Computed values

AgCoRuNb (Pmmm, no. 47), Au(Co), 1 of 8 replaced; optB88-vdW (remark: doubtful: it includes the strain energy of another functional's geometry); energy of substitution -0.09 eV
RaAs3 (C2/m), Rb substituting for Ra, 1 in 8; r2SCAN+SOC (remark: doubtful: it includes the strain energy of another functional's geometry); energy of substitution 1.41 eV
Sn4CuPd2(10-11) surface (R-3m, no. 166), 11.0 Å slab; PET-OMAD-S (machine-learned potential); surface energy γ 0.74 J/m^2
MgPb2GeSe3S (Pmm2, no. 25); HSE; mean bond length at the Se site for 6-fold coordination 2.950 Å
NbCa3N3 (Cmcm, no. 63); M06-2X; calculated width of the largest electronic gap close to E_F 3.293 eV; calculated occupied-unoccupied gap 3.293 eV
HfTiTe4 (Imma); r²SCAN; near-Fermi-level density of states (DOS, window half-width ≈ 0.4 eV) 0.349 states/eV per atom
CdHg2ZnTe4 (P-42m), In substituting for Zn, 1 in 4; vdW-DF2 (remark: doubtful: it includes the strain energy of another functional's geometry); energy of substitution 0.21 eV
ZnCa3 (Cmcm, no. 63), B(i)⁰, 24-atom cell, Ca-rich growth conditions; GGA-PBEsol (remark: doubtful); formation energy 1.02 eV